cubic copper (Fm-3m), lead as a solute on the (111) face, surface: vicinal (332) (unreconstructed), step: B (close-packed, triangular microfacet), terrace width: 11.7 Å, line density: 1 Pb/7.6 Å of step, site: substitutional Pb_Cu (top layer, mid-terrace) | DFT (PBEsol) (remark: converged only to about 0.04 eV) | ΔΦ relative to the clean surface -0.15 eV